{"formula": "AgInSn", "sg": "Cm", "xc": "PBE+D3(BJ)", "remark": "doubtful: it includes the strain energy of another functional's geometry", "energy of formation [eV per atom]": 0.04}
{"formula": "niobium oxide diiodide (NbOI2)", "sg": "C2", "case": "two-dimensional (2D) nanosheet, 1L", "xc": "MACE-MPA-0 (machine-learned potential)", "remark": "doubtful: it includes the strain energy of another functional's geometry", "energy of formation [eV per atom]": -1.44}
{"formula": "WMoN", "sg": "P2/m", "xc": "MACE-MPA-0 (machine-learned potential)", "energy of formation [eV per atom]": -0.17}
{"formula": "ZrSc2N3", "sg": "Immm", "xc": "PET-OMat-S (machine-learned potential)", "energy of formation [eV per atom]": -1.97}